Compound	Case	Theory	r_Al–Cl (bond cleaved in the reaction) [Å]	Mayer bond order of the reaction's scissile Al–Cl bond	r_H–N (bond cleaved in the reaction) [Å]	Mayer bond order of the reaction's scissile H–N bond	Al–N separation for the bond created by the reaction [Å]	Mayer bond order of the Al–N bond formed in the reaction
reactant-side complex (gas-phase protolysis, Al(NH₂)₂Cl + NH₃ → Al(NH₂)₃ + HCl)	singlet state	ωB97X-D3(BJ)	2.15	1.05	1.02	0.96	2.03	0.55